Calculated properties

According to r2SCAN (CP2K, on a learned potential's structure), a (10$\bar{1}$3) GB in Ru with C inserted in interstice 1 has a resistance-area product of 0.3819 fΩ m². According to OrbMol (a learned potential, on PBE0 structures), the reaction in which CFCl inserts into the bond between H$_3$C and SiH$_3$ has an insertion TS energy relative to isolated reactants of 71.06 kJ mol⁻¹, a ΔE$_{rxn}$ of -248.92 kJ mol⁻¹ and a singlet-triplet energy gap ΔE$_{ST}$ of the attacker of 155.44 kJ mol⁻¹. According to PET-MAD (a learned potential), a Σ7 twist (111) grain boundary in Cu, second form has a GB expansion e$_{GB}$ of 0.272 angstrom. At the PET-MAD (a learned potential) level, O* on Pt_ML/Ru(0001) after O$_2$ exposure (100 L, T = 300 K) shows an incremental adsorption energy per atom for the last O atoms of -0.785 eV and an integral adsorption energy per O atom of -1.17 eV. At the PET-MAD (a learned potential) level, Si hopping along Ge(for Si³⁺)-CH2(for O)-Si⁴⁺ at a Si(110)/SiO2 interface, model D (across 3: Si-O-Si 125°) at -3.0% strain shows a reaction energy of the hop of 0.805 eV and a diffusion barrier of 0.867 eV. According to OrbMol (a learned potential, on PBE0 structures), the reaction in which CF(OCH$_3$) inserts into the bond between H$_3$Si and PH$_2$ has a complex binding energy of 8.19 kJ mol⁻¹, an insertion TS energy relative to isolated reactants of 64.10 kJ mol⁻¹ and a ΔE$_{rxn}$ of -130.59 kJ mol⁻¹. At the r2SCAN (VASP, on a learned potential's structure) level, an O–Si(IV)–O jump of oxygen in a-SiO$_2$ (model A, site 134, ∠Si–O–Si = 171°, 138°) shows a reaction energy of the hop of 0.0136 eV and a diffusion barrier of 1.60 eV. According to the mean of r2SCAN and BEEF-vdW, oxygen adsorbed on Pd(111) strained by +1% has an O adsorption energy at 1/4 ML coverage of -1.45 eV, an adsorption energy of oxygen on increasing the coverage from 1/4 to 1/2 ML of -0.715 eV, a differential O chemisorption energy (1/2 → 1 ML) of 0.508 eV, an adsorption-induced work-function shift ΔΦ at θ = 1/4 ML of 0.55 eV, a perpendicular O vibrational frequency at 1/4 ML of 432 1/cm and an energy to exchange the top two layers with adsorbed oxygen of 0.00 eV per atom. At the PET-MAD (a learned potential) level, the sulfur atom jumping along the Si⁰–Si²⁺–CH$_2$ route (CH$_2$ replacing O) in model H of the interface between (110) silicon and SiO$_2$ (entry 20, with Si–Si bond length 2.40 Å and Si–O–Si bond angle 129°) strained by +3.0% shows a reaction energy of the hop of 1.06 eV and a diffusion barrier of 2.91 eV. At the LDA (CP2K, unrelaxed, minimal basis) level, the Mo Σ7(123) GB with interstitials S (site 1) and C (site 3) plus S substituting for Mo at the compressed site shows a resistance-area product of 0.7631 fΩ m². According to PET-MAD (a learned potential), O/Mo(110) (30 L O$_2$ at 300 K) has an incremental adsorption energy per atom for the last O atoms of -4.24 eV and an integral adsorption energy per O atom of -4.74 eV. According to r2SCAN (VASP, relaxed), As substituting for Si in plane 4 (site 3, 4 Si neighbors) at the a-Ti$_{0.50}$Si$_{0.50}$/Si interface, wide sample 1 has an impurity segregation energy from the bulk of -0.347 eV, an electron SBH shift of -0.219 eV and a volume change on adding the dopant of -0.767 Å3.